Computed values

formula	symmetry	system	method	remark	result	experiment
VW4	I4/m, #87	-	r2SCAN	-	E_f -0.08 eV/atom	-
rhombohedral RbGeI3	R3m	-	G0W0@r2SCAN (with r2SCAN's spin-orbit coupling added)	-	calculated min. direct gap (G0W0, incl. SOC) 1.18 eV; smallest vertical gap minus band gap by single-shot GW including spin-orbit effects 0.02 eV	-
Tl3InO6	Ia-3, #206	-	HSE06	-	calculated energy gap 0.84 eV	-
Mg2Ir5AlB2	P4/mbm	(110) surface	r2SCAN	-	E_surf 2.21 J m⁻²	-
NbNi3	P2_1/m, #11	-	r2SCAN	-	E_f -0.28 eV/atom	NbNi3 (δ): formation enthalpy = -130 kJ/mol, or -0.33 eV/atom
NdAgCl4(01-12) slab	P3, #143	-	r2SCAN+rVV10	-	E_surf 0.47 J m⁻²	-
CsTh2AsP2(0001) slab	P-3m1, #164	-	r2SCAN+rVV10	-	valence band maximum below the vacuum level 1.66 eV	-
Cu2BeSiTe4	I-42m, #121	H at an interstitial site	r2SCAN, against HSE06's band edges	-	donor level below the CBM 0.63 eV; depth of the defect's deepest level from the nearer band edge 0.18 eV; energy of the defect's acceptor level (E_VBM = 0) 0.18 eV; formation energy of H_i⁺ at the VBM 1.63 eV	-
Cd2In2Se5	P2_1, #4	-	r2SCAN+rVV10	-	volume 28.4 Å^3/atom	-
BaCoGa6	P4/mmm	-	PBEsol	-	E_f -0.35 eV/atom	-
Na2CdGeO4	Pc, #7	-	r2SCAN	-	compression modulus 70 GPa	-
Re2Al2GeSi	P4mm, #99	H at an interstitial site	r2SCAN	in a cell of 24 atoms	change in cell volume induced by one extra hydrogen atom 2.9 Å^3	-
K3ScBr6	R-3	-	HSE06	-	calculated lowest direct bandgap 4.83 eV; calculated fundamental gap including spin–orbit effects 4.71 eV	-
MgPt2Ru2IrO12	Cmmm	-	r2SCAN	-	calculated density 8.69 g/cm3; decomposition energy ΔE_d (compound minus competing phases) 23 meV atom⁻¹; cohesive energy E_c 4.83 eV/atom; electronic density of states at the Fermi level N(E_F) 0.36 per eV per atom	-
Ti4AgGa7Al4	P-42m, #111	-	r2SCAN	-	calculated density 5.92 g/cm3; decomposition energy ΔE_d (compound minus competing phases) 49 meV atom⁻¹; cohesive energy E_c 3.86 eV/atom; electronic density of states at the Fermi level N(E_F) 0.43 per eV per atom	-
ilmenite-type MgSnO3	R-3, #148	-	RPA on RPBE's orbitals, for r2SCAN's lowest face	-	surface energy γ (RPA) 1.08 J m⁻²	-
Sr3C14O3	P-6, #174	-	r2SCAN+rVV10	-	magnetization M 0.00 μB per atom	-
Cu7GaAl6O14	R-3, #148	N incorporated on the O sublattice	the study of a defect (r2SCAN, along one configuration coordinate)	-	room-temperature linewidth of the acceptor emission band 0.22 eV	-
GeSiS3	P21/c	-	G0W0@r2SCAN, before the exciton	-	calculated G₀W₀ quasiparticle gap (excitonic effects neglected) 3.32 eV	-
ScNbC2	I4_1/amd, #141	slab: large	r2SCAN	−0.54 eV on another face	Cl adsorption energy (r2SCAN) -1.14 eV	-
Zr3Os3SiP2	P-62m, #189	-	PBEsol	-	compression modulus 245 GPa	-
Cd3Te2S	P3m1	-	r2SCAN	-	compression modulus 45 GPa	-
orthorhombic ZnGeN2	-	-	NEVPT2	-	ligand-field excitation energy to the ⁴T_1(F) state of cobalt(II) 0.95 eV; energy of the ⁴T_1(⁴P) absorption band of Co²⁺ 2.45 eV	-
Th13N14	P-1, #2	-	r2SCAN	-	E_f -1.73 eV/atom	-
Cs2KB6O10Br(111) slab	Cm, #8	-	r2SCAN	may be polar	E_surf 0.70 J m⁻²	-
Na3Li12MgV15SiO48	P1, #1	no spin	r2SCAN	-	volume 11.9 Å^3/atom	-
orthorhombic NiGe(011) slab	Pnma, #62	slab: large	RPBE	-	hydrogen adsorption energy calculated with the RPBE functional 0.01 eV; sulfur adsorption energy calculated with the RPBE functional -0.60 eV; RPBE adsorption energy of H relative to that of S 0.60 eV	-
PdO2	C2/m, #12	-	r2SCAN	-	compression modulus 93 GPa	-
Ba7Zn2In4Sn6Br2	R-3m, #166	-	r2SCAN+rVV10	-	shear modulus of elasticity 21 GPa; Young modulus 52 GPa	-
Zr3Pt2CuIn2Sb	I-4m2	(110) surface	r2SCAN	-	E_surf 1.83 J m⁻²	-
Mg3(PO4)2(010) slab	P2_1/c, #14	-	r2SCAN	-	E_surf 0.92 J m⁻²	-
TaO(AsO4)	C2/c, #15	-	an optimally tuned hybrid (PBE-based)	-	tuned fraction of short-range exact exchange 24.1 %; Wannier function spread (tuning orbital) 1.13 Å²	-